Crystal  System  Theory  Remark  Stable charge across the gap of Si0.5Ge0.5 [e]
Si_2Ge≡Ge• dangling bond with added F, near the SiO2/relaxed Si0.5Ge0.5(001) interface  z = 0.6 Å into Si0.5Ge0.5, with z = 0 at interface 2  HISS  one site in one model; shallow levels aren't counted; a lower structure may be missing  0.00